Task: estimate the HSE result for a neutral germanium antisite on the palladium site (site 3 of 3) in CuPd4Sr2Ge3 (space group P-4m2, No. 115) (30-atom supercell).
Answer: density of states within about 0.4 eV of the Fermi level 0.394 states/eV per atom

Q: What does HSE give for a neutral Mg vacancy in K2MgCl2I2 (space group I4/mmm) (35-atom cell)?
A: The calculated widest gap near the Fermi level is 4.573 eV and the net spin moment of the cell is 2 μB.

Q: What does HSE give for Se substituting for P (next to 2 Al and 2 B) in AlB2P2As (space group C2) (1 in 12)?
A: The calculated widest gap near the Fermi level is 0.576 eV, the calculated gap between filled and empty levels is 0.576 eV, the net spin moment of the cell is 1 μB and the largest spin moment on one atom is 0.279 μB.

Task: estimate the GGA-PBEsol result for ZnBeGe2As4 (space group I-4, No. 82).
Answer: lattice constant a 5.516 Å, lattice constant c 11.04 Å, density 5.133 g/cm³, mean distance to the nearest neighbour 2.326 Å and mean distance from Ge to its 4 nearest neighbours 2.445 Å

Task: estimate the LDA (VWN) result for HfPd2Ag (space group P4/mmm).
Answer: density of states within about 0.2 eV of the Fermi level 0.327 states/eV per atom and mean Fermi velocity 6.528 10⁵ m/s

Task: estimate the r²SCAN result for a bromine atom occupying a selenium lattice site in GaInCdSe2Te2 (space group C2, No. 5) (1/10 substitution).
Answer: lattice constant a 8.694 Å, lattice constant b 11.47 Å, lattice constant c 6.246 Å, mean distance from the doped site to its 3 nearest neighbours 2.788 Å and change in volume per atom 1.872 %

Task: estimate the vdW-DF2 result for the (010) surface of SnCdPb3Te5 (space group Cm, No. 8) (6.7 Å slab) (remark: doubtful: it includes the strain energy of another functional's geometry).
Answer: surface energy 0.36 J/m2

Task: estimate the r²SCAN result for Re substituting for Ge in α-GeTe (space group R3m) (1 in 27).
Answer: net spin moment of the cell 1 μB and largest spin moment on one atom 0.684 μB

Q: What does BEEF-vdW give for a neutral yttrium monovacancy (site 3 of 3) in Sc4Y5Mg (space group P4/mmm, No. 123) (40-atom supercell)?
A: The density of states within about 0.4 eV of the Fermi level is 1.582 states/eV per atom.

Q: What does HSE give for a neutral carbon monovacancy (next to 6 W) in AlWNbC (space group P-3m1, No. 164) (32-atom supercell)?
A: The density of states within about 0.4 eV of the Fermi level is 0.281 states/eV per atom.

Q: What does r2SCAN+D3(BJ)-ATM give for Bi2SeO6 (space group Ccce, No. 68) (remark: doubtful)?
A: The hole mass (harmonic mean over directions) is 1.626 m_e.

Q: What does HSE12s give for the (110) surface of Rb2MgCdF6 (space group Fm-3m) (9.0 Å film)?
A: The ionization energy is 8.86 eV.

Task: estimate the GGA-PBEsol result for the (010) surface of Ti2Se3 (space group P21/m, No. 11) (5.3 Å slab).
Answer: work function 4.83 eV

Q: What does HSE give for a neutral cesium self-interstitial in MnNaCs2H6 (space group P-3m1, No. 164) (60-atom supercell) (remark: doubtful)?
A: The calculated widest gap near the Fermi level is 1.351 eV.

Task: estimate the HSE result for a freestanding sheet of MoCu2Se4.
Answer: calculated widest gap near the Fermi level 1.704 eV and calculated gap between filled and empty levels 1.704 eV

Q: What does mTASK give for the (001) surface of Sr2SiO4 (space group Fddd) (12.9 Å film)?
A: The ionization energy is 5.65 eV.